Computed values

1. SiS2 in R3: r2SCAN meta-GGA ΔEf -0.72 eV atom⁻¹ [measured: SiS2 (Ibam): formation enthalpy -250.6 kJ/mol (298 K)]
2. Sr2Cd3O5 in R3m: r2SCAN meta-GGA ΔEf -1.86 eV atom⁻¹
3. monoclinic Li3NbOCl5 in P2/m, #10: r2SCAN+rVV10 ΔEf -2.09 eV atom⁻¹
4. orthorhombic VRuAs in Pnma, #62: r2SCAN meta-GGA ΔEf -0.45 eV atom⁻¹
5. orthorhombic PtSiS in Pbca, #61: r2SCAN meta-GGA ΔEf -0.80 eV atom⁻¹
6. hexagonal Al10SiO17 in P63mc, #186: HSE06 hybrid DFT ΔEf -3.10 eV atom⁻¹
7. PtCuSi in F-43m: r2SCAN meta-GGA ΔEf -0.29 eV atom⁻¹
8. tetragonal Ba4Hf3PoO12 in I4/m, #87: HSE06 hybrid DFT ΔEf -3.02 eV atom⁻¹
9. tetragonal Li2MgAu3 in P4/mmm, #123: r2SCAN meta-GGA ΔEf -0.56 eV atom⁻¹
10. monoclinic RbSbS2 in C2/c, #15: r2SCAN meta-GGA ΔEf -0.86 eV atom⁻¹
11. cubic LiPt2Al in Fm-3m, #225: r2SCAN meta-GGA ΔEf -0.99 eV atom⁻¹
12. β-Ca(BH4)2 in P42/m, #84: r2SCAN meta-GGA ΔEf -0.40 eV atom⁻¹
13. alpha-LiAlO2: r2SCANh ΔEf -3.00 eV atom⁻¹ [measured: LiAlO2 (γ, P41212): formation enthalpy -1188.7 kJ/mol (298.15 K, solution calorimetry)]
14. tetragonal CaNiSi3 in I4mm, #107: r2SCAN meta-GGA ΔEf -0.49 eV atom⁻¹
15. hexagonal Li2Ag in P6/mmm, #191: r2SCAN meta-GGA ΔEf -0.13 eV atom⁻¹
16. cubic Mg2PdSb in Fm-3m, #225: DFT (PBEsol) ΔEf -0.36 eV atom⁻¹
17. trigonal MgV2CN2 in P-3m1, #164: r2SCAN meta-GGA ΔEf -0.96 eV atom⁻¹
18. orthorhombic Pb2Sb2O7 in Ima2, #46: r2SCAN meta-GGA ΔEf -1.50 eV atom⁻¹
19. monoclinic Ta2O3BrCl3 in C2/m, #12: r2SCAN+D4 ΔEf -2.27 eV atom⁻¹
20. Na6MgCH4I8 in F-43m: r2SCAN meta-GGA ΔEf -1.11 eV atom⁻¹
21. hexagonal Ti2InB in P63/mmc, #194: DFT (PBE) ΔEf -0.39 eV atom⁻¹
22. tetragonal Cu4TiS4 in I-42m, #121: r2SCAN+D4 ΔEf -0.73 eV atom⁻¹
23. orthorhombic GaCl in Cmcm, #63: r2SCAN+rVV10 ΔEf -0.79 eV atom⁻¹
24. CsCaAs in P4/nmm: r2SCAN+rVV10 ΔEf -1.08 eV atom⁻¹
25. rhombohedral NaInBr2 in R-3m, #166: r2SCAN+rVV10 ΔEf -1.22 eV atom⁻¹
26. rock-salt LaAs in Fm-3m, #225: r2SCAN meta-GGA ΔEf -1.84 eV atom⁻¹ [measured: formation enthalpy -73 kcal/mol (NaCl structure)]
27. orthorhombic K2CO2(CO3) in Amm2, #38: r2SCAN meta-GGA ΔEf -1.65 eV atom⁻¹
28. ZrSeS in P3m1: r2SCAN meta-GGA ΔEf -1.69 eV atom⁻¹
29. trigonal SrGa2H2 in P-3m1, #164: r2SCAN meta-GGA ΔEf -0.52 eV atom⁻¹
30. tetragonal Ti5AlSb2 in I4/mcm, #140: r2SCAN meta-GGA ΔEf -0.57 eV atom⁻¹
31. TbNiPdP2 in I-4m2: r2SCAN meta-GGA ΔEf -1.01 eV atom⁻¹
32. Tb6MgO6Cl8 in P-3m1: r2SCAN meta-GGA ΔEf -3.27 eV atom⁻¹